Computed values

Compound; Symmetry; System; Functional; Remark; Result
BaSnF6; R-3m; -2% uniaxial strain along [11-20]; DD-RSH-CAM+SOC; -; calculated band gap 11.85 eV
AlCrF6; #148; -; mBJ; doubtful; hole mass (harmonic mean over directions) 5.491 m_e
CdSnS2; #5; -; TM; doubtful: it relaxed to a cell whose proportions differ from the given one's by over 8%; calculated band gap 0.49 eV
AgIn3Ga2S4Se4; P-4; -; PET-OMat-S (machine-learned potential); -; energy of formation -0.53 eV per atom